Simulation summary

When O at an interstitial site in amorphous Ga-Zn oxide (Ga:Zn = 1:5 at. ratio) (peroxide configuration when the defect charge is 0, one O coordinated by two Zn (1.93, 1.95 Å), the other by Zn (1.95 Å) and Ga (1.98 Å)) is calculated with HSE06 (relaxed in HSE06) (remark: a learned potential made the glass; not checked against measurements, and a related check on crystals missed; one site in one model), the (0/1-) thermodynamic transition level below the conduction band edge is 0.55 eV, the (1-/2-) thermodynamic transition level below the conduction band edge is 1.51 eV, the (0/2-) thermodynamic transition level above the valence band edge is 1.50 eV, the (0/1-) thermodynamic transition level above the valence band edge is 1.98 eV and the (1-/2-) thermodynamic transition level above the valence band edge is 1.02 eV. When interstitial O in α-quartz SiO2 (space group P3221) (net spin 1 μB at charge -1 and 0 μB at charge -2, in a metastable form at charge -2) is calculated with HSE06 (remark: such values missed their lab check), the energy released on relaxing charge state -1 from the equilibrium geometry of charge state -2 to its own is 1.86 eV, the SHR in charge state -1, from the geometry of charge state -2 is 53, the energy of the effective phonon mode at charge -1, 1D configuration coordinate for the -1/-2 transition is 30 meV, the energy released on relaxing charge state -2 from the equilibrium geometry of charge state -1 to its own is 2.20 eV, the SHR in charge state -2, from the geometry of charge state -1 is 53 and the energy of the effective phonon mode at charge -2, 1D configuration coordinate for the -1/-2 transition is 37 meV.